Simulation summary

Formula & Symmetry & Case & Method & Remark & Result \\
\hline
water-induced Ta–O bond scission in aqueous TaO(OH)$_2$-OTaO(OH)$_2$ (a molecular model of Ta$_2$O$_5$) & - & 3 further explicit waters, in pure water, hydrolysis & ωB97M-V/C-PCM//B3LYP-D4 & this method missed its lab check; the change with temperature is unreliable; the metal has fewer neighbors than in many solids, so may react far more easily than its film; the metal may hold too few waters; ωB97M-V's barriers on metals are below measured ones; forms with a further bridge, which can be much lower, were left out & log10 of the Eyring rate constant per bond (s⁻¹) in pure water at 80 °C -0.5; log10 of the Eyring rate constant per bond (s⁻¹) in pure water at 160 °C 2.0 \\
diamond cubic Si & - & complex of substitutional Al and Cr in an interstitial position, charge 0, spin 5/2, about C3v symmetry, nucleus: Si with 4 Si at 2.36 Å, 4.53 Å from the atom with the most spin, mean of 3 alike & r²SCAN on HSE06 geometries & the isotropic part lacks core polarization & Si-29 contact hyperfine constant -3.42 MHz; ²⁹Si anisotropic hyperfine parameter b (with A∥ = a + 2b) -0.16 MHz \\
HfZrO$_4$ & Pc, No. 7 & vacancy on the O sublattice, on the O site with 2 Hf + 2 Zr neighbours at a mean 2.19 Å, net spin 1 μB at charge -1 and 0 μB at charge -2 & HISS & the host also self-traps holes; such values missed their lab check & vertical photoluminescence energy for hole capture at charge -2 5.21 eV \\
hydrogen interstitial (H_i) in amorphous Ga-Zn oxide with Ga:Zn = 1:2 & - & - & HISS & a learned potential made the glass; not checked against measurements; in r2SCAN it would probably ionise first at some sites & standard deviation of the easiest single hop's barrier height over sites, for H hopping from metal to metal in charge state -1 0.36 eV \\
(0001)-oriented β-Si$_3$N$_4$ covered by OH and NH species at respective areal densities of 6.0 and 6.0 per nm² & - & etch step (*N)2(*NH)Si(OH) + HF(g) → (*N)2SiF(OH)···*NH2 (HF adding across the Si-N back bond (to *NH), with a neighbouring group of the surface as the proton's relay), 1.50 nm² cell & rev-vdW-DF2//r²SCAN+rVV10 & not checked against measurements; the surface is metastable, as it has a lower form & energy of adsorption before reaction (negative = favourable) -0.51 eV; energy change on forming the product from the separated reactants 0.39 eV; ΔE$_{rxn}$ (separated reactants → product, best site found) 0.36 eV \\
clean amorphous InGaZnO$_4$ & - & surface In atom (bonded to 4 O, and to Cl of the adsorbate; 1.2 Å below the adsorbate-free surface's top heavy atom) beside intact adsorbed HfCl4, coverage 0.86 per nm² & PBEsol ΔSCF on r²SCAN+rVV10 geometries & its lab check passed, but had no case like this; one small patch, and a learned potential made the glass; its calibration, in a metal, may not carry over & In 3d5/2 core-electron binding energy (CEBE) from the adsorbate-free substrate's vacuum level on a scale anchored to one measured line 450.49 eV \\
nitrogen vacancy near the Si$_3$N$_4$/Si(001) interface & - & 2.4 Å into the amorphous Si3N4 from interface 1, at a site bonded to 3 Si & hybrid DFT (HSE06) & one site in one model; includes a wider rearrangement of the stack; not converged with the cell's size; this method missed its lab check & Fermi energy relative to the Si VBM at which charge states +1 and -1 are equally stable 0.91 eV; depth of the (+1/-1) transition level below the Si conduction band edge 0.21 eV; trap energy E$_T$ − E$_V$ for the +1/-1 transition, with respect to the a-Si$_3$N$_4$ valence band 2.37 eV; E$_c$ − E(+1/-1), amorphous Si$_3$N$_4$ 2.08 eV \\
oxygen vacancy near the HfO$_2$/Si(001) interface & - & 3.8 Å into the amorphous HfO2 from interface 1, the upper (001) face of Si against HfO2, at a site bonded to 4 Hf & hybrid DFT (HSE06) & one site in one model & total spin magnetization in charge state +2 0.00 μ_B; shortest Hf-Hf distance across the vacancy in charge state +2 3.67 Å \\